DFT results

r2SCAN gives an In atom (with a share of the trapped electrons; neighbours O at 2.16, 2.22, 2.22 and 2.29 Å; nearest metal Zn at 3.01 Å; 1.89 Å from the defect) at an O vacancy (charge 0; the missing O was bonded to 3 In and 1 Zn; nearest metals In at 1.9 Å, Zn at 1.9 Å, In at 2.1 Å, In at 3.2 Å and Zn at 3.5 Å) in amorphous In-Ga-Zn-O (In:Ga:Zn = 3:2:1) (remark: not checked against measurements; a learned potential made the glass; it may ionize in a larger cell; with the core hole its sign may differ) an initial-state In 1s core-level binding energy shift relative to the In average in the defect-free film of 0.20 eV and an initial-state indium 1s core-electron binding energy minus that of the same atom without the defect of 0.06 eV. r2SCAN predicts that an In atom (neighbours O at 2.04, 2.11, 2.31 and 2.39 Å; H at 1.78 Å; nearest metal In at 3.23 Å; 1.78 Å from the defect) at an O vacancy holding one H (charge +1; as H on metal; the missing O was bonded to 3 In; nearest metals In at 2.1 Å, In at 2.3 Å, In at 2.4 Å, Zn at 3.1 Å and In at 3.8 Å) in amorphous In-Zn oxide (In:Zn = 5:1) (remark: not checked against measurements; a learned potential made the glass; without the cell's charged background, about 0.2 eV higher per unit of positive charge; with the core hole its sign may differ) has an initial-state In 1s core-level binding energy shift relative to the In average in the defect-free film of 0.62 eV and an initial-state indium 1s core-electron binding energy minus that of the same atom without the defect of 0.43 eV.